Computed values

* rock salt AlN with Be on 4.17% of the cation sites and Zr on 4.17% of the cation sites, stress-free, one quasi-random Al44Be2Zr2N48 cell: HSE06 on r²SCAN+rVV10 geometries (remark: this method missed its lab check) calculated electronic band gap (counting any defect levels) 3.99 eV
* monolayer of In2SeTe2 adopting the α-In2Se3 structure, layer sequence Te–In–Se–In–Te from top to bottom, relaxed from a polar start, tetrahedral metal below and octahedral metal above: HSE06 on r²SCAN+rVV10 geometries (remark: not checked against measurements) calculated electronic band gap 1.51 eV
* monoclinic (P21/c) Hf0.5Zr0.5O2 with Ca on 3.12% of the cation sites and W on 3.12% of the cation sites, stress-free, one quasi-random Hf15Zr15CaWO64 cell: HSE06 on r²SCAN+rVV10 geometries (remark: not checked against measurements) calculated electronic band gap (counting any defect levels) 3.75 eV
* HfO2 (polar orthorhombic, No. 29) doped with Ca and Ta on 6.25% and 12.5% of the cation sites respectively, fully relaxed, one Hf26Ta4Ca2O64 SQS, uniform switching through the tetragonal P4_2/nmc structure: HSE06 on r²SCAN+rVV10 geometries calculated electronic band gap (at the transition state) 5.27 eV
* indium and yttrium co-doped AlN, rocksalt phase, at 8.33% and 8.33% of the cation sites, respectively, zero stress, one Al40In4Y4N48 special quasirandom structure (SQS): DFT-r2SCAN (remark: the same calculation in HSE06 missed its lab check) calculated electronic band gap (counting any defect levels) 3.46 eV
* B3-type GaN with cation-site occupancies of 6.25% Mg and 2.08% W, zero stress, one Ga44Mg3WN48 special quasirandom structure (SQS): HSE06 on r²SCAN+rVV10 geometries (remark: this method missed its lab check) calculated electronic band gap (counting any defect levels) 2.88 eV
* wz-GaN with a cation-site Lu concentration of 33.3%, (0001) layer under equibiaxial strain of +1%, one Ga32Lu16N48 special quasi-random cell, domain-wall-free polarity inversion through the h-BN-like layered structure: HSE06 on r²SCAN+rVV10 geometries calculated electronic band gap (at the transition state) 2.58 eV
* zincblende AlN containing substitutional Ti (2.08 at.%, cation basis) and C (2.08 at.%, anion basis), zero stress, one Al47TiCN47 special quasirandom structure (SQS): HSE06 on r²SCAN+rVV10 geometries (remark: this method missed its lab check) calculated electronic band gap (counting any defect levels) 4.00 eV
* polar orthorhombic (Pca21) ZrO2 with Se on 1.56% of the anion sites, stress-free, Zr32O63Se cell: HSE06 on r²SCAN+rVV10 geometries (remark: not checked against measurements) calculated electronic band gap (counting any defect levels) 4.09 eV
* polar orthorhombic (Pca21) Hf0.5Zr0.5O2 with Mg on 6.25% of the cation sites and Ta on 12.5% of the cation sites, stress-free, one quasi-random Hf13Zr13Ta4Mg2O64 cell: HSE06 on r²SCAN+rVV10 geometries (remark: not checked against measurements) calculated electronic band gap (counting any defect levels) 5.04 eV
* bilayer of GaSe-type Ga2SSe (S-Ga-Ga-Se from the bottom) on HfS2 in AbC AbbA stacking, stacking listed bottom to top, anions in uppercase, layers strained to a common in-plane lattice constant: r²SCAN+rVV10 (remark: not checked against measurements) calculated electronic band gap 1.19 eV
* wz-GaN with a cation-site In concentration of 8.33%, (0001) layer under equibiaxial strain of +2%, one Ga44In4N48 special quasi-random cell, domain-wall-free polarity inversion through the h-BN-like layered structure: HSE06 on r²SCAN+rVV10 geometries calculated electronic band gap (at the transition state) 2.73 eV
* S-doped monoclinic ZrO2 (P21/c) with S on 1.56% of anion sites, relaxed lattice, Zr32O63S simulation cell: HSE06 on r²SCAN+rVV10 geometries (remark: not checked against measurements) calculated electronic band gap (counting any defect levels) 4.34 eV
* Zn-doped polar orthorhombic Hf0.5Zr0.5O2 (Pca2₁) with Zn on 3.12% of cation sites and charge-compensating vacancies on 1.56% of O sites, (001) film with εxx = εyy = -2% in the film plane, one Zr16Hf15ZnO63 SQS supercell, all polar units switched together via the tetragonal phase: HSE06 on r²SCAN+rVV10 geometries calculated electronic band gap (at the transition state) 5.43 eV
* bilayer of BiTeBr (Br-Bi-Te from the bottom) on BiTeBr (Te-Bi-Br from the bottom) in AbC AbC stacking, atomic planes listed from the bottom, A/B/C for anions and a/b/c for cations: HSE06 on r²SCAN+rVV10 geometries (remark: not checked against measurements) calculated electronic band gap 2.15 eV
* 6.25 cat.% La-doped tetragonal (P42/nmc) HfO2 with charge-compensating vacancies on 1.56% of the oxygen sites and the dopants filling consecutive cation planes perpendicular to the c axis of the polar phase, relaxed lattice, Hf30La2O63 simulation cell: DFT-HSE06 (remark: not checked against measurements; the tetragonal cell is distorted, and is tetragonal only on average) calculated electronic band gap (counting any defect levels) 5.91 eV
* wurtzite GaN with Zn on 8.33% of the cation sites and Ge on 8.33% of the cation sites, stress-free, one quasi-random Ga40Zn4Ge4N48 cell, uniform polarization reversal through the layered hexagonal structure: HSE06 on r²SCAN+rVV10 geometries calculated electronic band gap (at the transition state) 2.44 eV
* 8-formula-unit perovskite BaZrO3 cell containing 1 Sc and 1 Nb in place of Zr atoms, lowest-energy arrangement identified, zero stress, space group C2/m: DD-PBE0 on r²SCAN+rVV10 geometries (remark: not checked against measurements; its symmetry isn't settled) calculated electronic band gap 4.30 eV
* a bilayer of HfSSe (S-Hf-Se from the bottom) on GaSe in AbbA CaB stacking, sites lettered from the bottom, anions in capitals, strained to a common lattice: HSE06 on r²SCAN+rVV10 geometries (remark: not checked against measurements) calculated electronic band gap 1.47 eV
* an α-In2Se3-type monolayer of Ga2Te3, relaxed from a polar start, fourfold metal below and sixfold above: HSE06 on r²SCAN+rVV10 geometries (remark: not checked against measurements; the polar form is unstable; another form is lower than the polar one) calculated electronic band gap 0.74 eV
* ZrO2 (polar orthorhombic, No. 29) doped with Si and Ce on 3.12% and 3.12% of the cation sites respectively, 0 GPa, one Zr30SiCeO64 quasirandom supercell, spatially uniform +P to −P switching, cross-plane oxygen motion through Pbcm: HSE06 on r²SCAN+rVV10 geometries calculated electronic band gap (at the transition state) 3.85 eV
* polar orthorhombic (Pca21) ZrO2 with Ga on 6.25% of the cation sites and compensating vacancies on 1.56% of the O sites, (111) film at +1% biaxial strain, one quasi-random Zr30Ga2O63 cell, uniform polarization reversal with the polar and spacer layers swapping roles: HSE06 on r²SCAN+rVV10 geometries calculated electronic band gap (at the transition state) 5.20 eV
* wz-ZnO with a cation-site Be concentration of 25%, (0001) layer under equibiaxial strain of -2%, one Zn36Be12O48 special quasi-random cell, domain-wall-free polarity inversion through the h-BN-like layered structure: HSE06 on r²SCAN+rVV10 geometries calculated electronic band gap (at the transition state) 3.31 eV
* La-doped polar orthorhombic ZrO2 (Pca2₁) with La on 6.25% of cation sites and charge-compensating vacancies on 1.56% of O sites, -1% biaxial strain relative to the polar phase's (001) plane, lowest-energy orientation for this phase, one Zr30La2O63 SQS cell: DFT-PBEsol (remark: not checked against measurements) calculated electronic band gap (counting any defect levels) 3.41 eV
* Hf0.5Zr0.5O2 (polar orthorhombic, No. 29) doped with Sc and W on 6.25% and 3.12% of the cation sites respectively, fully relaxed, one Zr15Hf14Sc2WO64 SQS, uniform switching through the tetragonal P4_2/nmc structure: HSE06 on r²SCAN+rVV10 geometries calculated electronic band gap (at the transition state) 4.10 eV
* polar orthorhombic (Pca21) Hf0.5Zr0.5O2 with Y on 12.5% of the cation sites and compensating vacancies on 3.12% of the O sites, (001) film at +2% biaxial strain, one quasi-random Hf14Zr14Y4O62 cell, uniform polarization reversal with the polar and spacer layers swapping roles: HSE06 on r²SCAN+rVV10 geometries calculated electronic band gap (at the transition state) 5.44 eV
* Pca2₁ ZrO2:C (3.12% anion-site substitution, 3.12% of O sites vacant for charge compensation), polar–spacer layer exchange pathway, uniform ferroelectric switching in a Zr32C2O60 supercell at zero stress: HSE06 on r²SCAN+rVV10 geometries calculated electronic band gap (at the transition state) 3.03 eV
* thulium-doped HfO2, antipolar orthorhombic phase (Pbca), 12.5% of cation sites doped, 3.12% of oxygen sites vacant as compensation, zero stress, one Hf28Tm4O62 special quasirandom structure (SQS): r²SCAN+rVV10 (remark: not checked against measurements; 4f levels left out) calculated electronic band gap (counting any defect levels) 4.34 eV
* monoclinic ZrO2, space group P21/c, anion-doped with carbon (1.56% of anion sites) and containing 1.56% compensating oxygen vacancies, relaxed lattice, Zr32CO62 simulation cell: DFT-PBEsol (remark: not checked against measurements) calculated electronic band gap (counting any defect levels) 2.44 eV
* SnS2-supported PtSSe layer (S-Pt-Se upward) in AbC AcB registry, stacking listed bottom to top, anions in uppercase, layers strained to a common in-plane lattice constant: DFT (LDA) (remark: not checked against measurements) calculated electronic band gap 0.83 eV
* layered hexagonal BeO doped with 33.3 cat% Zn, held flat, zero stress, one Be32Zn16O48 special quasirandom structure (SQS): HSE06 on r²SCAN+rVV10 geometries (remark: this method missed its lab check) calculated electronic band gap (counting any defect levels) 4.75 eV
* ZrO2 (polar orthorhombic, No. 29) doped with Sc and V on 9.38% and 9.38% of the cation sites respectively, 0 GPa, one Zr26Sc3V3O64 quasirandom supercell, spatially uniform +P to −P switching, cross-plane oxygen motion through Pbcm: HSE06 on r²SCAN+rVV10 geometries calculated electronic band gap (at the transition state) 3.24 eV